Computed values

SrRhCuSi2 [I-4m2] / r²SCAN / V/N: 17.6 Å3/atom